Computed values

tetragonal ordered Ta₀.₅Nb₀.₅Mo₃ (No. 123), neutral Ta_Nb defect, 32-atom host supercell, chemical potentials taken from the elemental phases by mBEEF (remark: doubtful: it includes the strain energy of another functional's geometry) -> defect formation enthalpy ΔH_f -0.12 eV
tetragonal thorium nitride iodide (No. 129), 2D form, layer count 2 by r2SCAN+D3(BJ) -> conduction band minimum below the vacuum level 3.08 eV
orthorhombic CoPt₃Ni₃(0 1 0) surface (No. 44), thickness t = 3.6 Å by PBEsol -> total magnetic moment per atom 0.78 μ_B/atom
tetragonal PdNi₂Si₃ (No. 99), Sb_Si defect (site 1 of 6), 1 out of 24 by LDA (remark: doubtful: it includes the strain energy of another functional's geometry) -> substitutional energy 2.04 eV
monoclinic La₂CoRh₃Pt₆ (No. 12) by SevenNet-0 (machine-learned potential) (remark: not the ground state) -> polycrystalline shear modulus in the Voigt-Reuss-Hill approximation 52.33 GPa, polycrystalline Young's modulus (Hill) 141.7 GPa, maximum zone-centre vibrational frequency of the computational cell 249.5 cm⁻¹, ΔE_mix vs. Cmmm LaRh₂Pt₃ and Cmmm LaCo₂Pt₃ -4.232 meV atom⁻¹, ν_VRH 0.354, longitudinal wave velocity of the polycrystalline aggregate 4.105 km s⁻¹
TiCl2 (Fmm2), Zr substituting for Ti, 1 in 12 by rev-vdW-DF2 -> substitutional energy -0.34 eV
tetragonal Mn₄RhCo₃(1 0 0) surface (No. 139), thickness t = 4.0 Å by r2SCAN -> workfunction 3.91 eV
AsSe2 (C2/m), sheet, 1 layer by r2SCAN+rVV10 -> electron effective mass 0.36 m0
monoclinic Ag₂InSe₂S(0 1 0) surface (No. 9), thickness t = 6.2 Å by r2SCAN+D3(BJ)-ATM (remark: doubtful: it includes the strain energy of another functional's geometry) -> surface energy 0.54 J/m²
triclinic Ga₂AlPSb₂ (No. 1), neutral V_Ga defect (site 3 of 4), 36-atom host supercell, chemical potentials taken from the elemental phases by vdW-DF-cx (remark: doubtful: it includes the strain energy of another functional's geometry) -> defect formation enthalpy ΔH_f 2.10 eV
MgHfZn, (100)-cut slab, ~8 Å thick, outermost Mg replaced by Cd by r2SCAN -> density of states within about 0.2 eV of the Fermi energy 0.604 states/eV per atom
monoclinic HfSn₃S₈ (No. 6), In_Sn defect (site 2 of 3), 1 out of 6 by LDA (remark: doubtful: it includes the strain energy of another functional's geometry) -> substitutional energy 0.39 eV
rhombohedral RaWF₆ (No. 166), neutral Liᵢ defect, 24-atom host supercell, chemical potentials taken from the elemental phases by HSE06 (remark: doubtful: it includes the strain energy of another functional's geometry) -> defect formation enthalpy ΔH_f -0.09 eV
tetragonal Ta₄CuGa (No. 97) by PBEsol -> density of states within about 0.4 eV of the Fermi energy 0.709 states/eV per atom
orthorhombic MoCoNi₂Si₅ (No. 44) by SevenNet-0 (machine-learned potential) -> minimum optical phonon frequency ω_min at the Γ point (imaginary modes negative) 77.50 cm⁻¹
Sr6Si2SO (C2/m) by B1WC -> computed energy band gap 1.27 eV
tetragonal Ta₂WO₆(0 0 1) surface (No. 136), thickness t = 8.5 Å by HSE06 -> computed energy band gap 0.00 eV
cubic CsKSiH₆ (No. 216), Sb_Si defect, 1 out of 8 by r2SCAN+D3(BJ)-ATM (remark: doubtful: the moment doesn't fit the electron count, so bands are partly filled on this k-mesh) -> net spin magnetic moment per cell 0.750 Bohr magnetons, maximum spin magnetic moment on a single atom 0.070 Bohr magnetons
Ca5Au2 (C2/c), (001) surface, 7.6 Å film by TASK -> density of states within about 0.2 eV of the Fermi energy 0.606 states/eV per atom
Ti2BN (Cmcm), (100) surface, 7.8 Å film by HSE12s -> computed energy band gap 0.00 eV
monoclinic Rb₂Li₂ZrTe₄ (No. 5), neutral V_Li defect (site 2 of 2), supercell of 36 atoms by r2SCAN -> average outward relaxation of the first-neighbor shell around the defect -0.003 angstrom, greatest distance moved by any host atom 0.131 angstrom
tetragonal mercury(II) sulfide(1 1 0) surface (No. 136), thickness t = 12.7 Å by HSE06 (remark: doubtful: it includes the strain energy of another functional's geometry) -> surface energy 0.20 J/m²
rhombohedral CdBi₂PbO₆ (No. 146), N_O defect (site 1 of 2), 1 out of 24 by r2SCAN -> substitutional energy 4.40 eV
orthorhombic Sc₂Fe₄SiGeC₂ (No. 38) by BLYP -> density of states within about 0.4 eV of the Fermi energy 0.871 states/eV per atom